* amorphous SiO2 film surface with an areal OH density of 4.1/nm², reaction O-H* + Ru(EtCp)2 → O-Ru(EtCp)* + EtCpH (Ru(EtCp)2 = bis(ethylcyclopentadienyl)ruthenium) at a full inhibitor layer of trimethoxy(phenyl)silane (bound by SiPh(OMe)3 + H* → SiC8H11O2* + CH4O; 2.1 per nm²), less one molecule per cell,, 1.45 nm² slab cell, gas phase at 10 Pa: transition-state theory on r²SCAN+rVV10 (remark: not checked against measurements; one patch of a glass that a learned potential made; the reference layer relaxed to a lower form; the slab has a lower form; with estimated vibrations) log10 of the prefactor of desorption of the gaseous product in s⁻¹ (250 °C) 18.7